{"formula": "Ca₃Pt₇Al₂", "sg": "R3̄m, rhombohedral", "case": "(0001) slab, terminated by Pt over Ca", "xc": "r²SCAN", "workfunction [eV]": 3.89}
{"formula": "SrRuO₃", "sg": "C2/m, monoclinic", "case": "(3 1 2̄) slab, terminated by SrRuO₃ over SrRuO₃", "experiment": "SrRuO3 (Pnma): work function 5.3 eV", "xc": "r²SCAN", "workfunction [eV]": 3.17}
{"formula": "Y6Pt13Al4", "sg": "Im-3m", "case": "(211) surface, ending in Pt over Y, half a plane of Al and Y2Pt2", "xc": "r²SCAN", "workfunction [eV]": 3.70}
{"formula": "WRu₆Al₅", "sg": "Cmmm, orthorhombic", "case": "(0 2 1) slab, terminated by a half layer of Ru over Al, Ru, Al, Ru and W", "xc": "r²SCAN", "workfunction [eV]": 4.55}